{"formula": "Sb4Te3Se3", "sg": "Cm", "case": "(20-1) surface", "xc": "r2SCAN+rVV10", "surface energy [J/m²]": 0.35}
{"formula": "tetragonal CdCu2O4(211) surface", "sg": "I4_1/a", "xc": "r2SCAN meta-GGA", "surface energy [J/m²]": 1.31}
{"formula": "monoclinic Co19Si8B4(20-1) surface", "sg": "C2", "xc": "r2SCAN meta-GGA", "surface energy [J/m²]": 2.52}
{"formula": "rhombohedral InTi9Sc8B36(10-11) surface", "sg": "R-3m", "xc": "r2SCAN meta-GGA", "surface energy [J/m²]": 3.06}
{"formula": "hexagonal AlIn2Hf2C4(0001) surface", "sg": "P6_3/mmc", "xc": "r2SCAN meta-GGA", "surface energy [J/m²]": 0.20}
{"formula": "cubic Re4As5S4(311) surface", "sg": "F-43m", "xc": "r2SCAN+rVV10", "surface energy [J/m²]": 1.21}
{"formula": "monoclinic Lu7Y8RuO32(001) surface", "sg": "Cm", "xc": "r2SCAN meta-GGA", "remark": "may be polar", "surface energy [J/m²]": 0.95}
{"formula": "monoclinic Sn2Ga2O7(11-1) surface", "sg": "C2/c", "xc": "r2SCAN meta-GGA", "surface energy [J/m²]": 1.04}